{"compound": "GaY₅S₄", "space_group": "I4/m", "system": "element: Y", "method": "r2SCAN, harmonic", "1D u_rms(Y) at 298 K (r2SCAN) [angstrom]": 0.079}
{"compound": "Y5AsS4", "space_group": "I4/m", "system": "element: Y", "method": "r2SCAN, harmonic", "1D u_rms(Y) at 298 K (r2SCAN) [angstrom]": 0.083}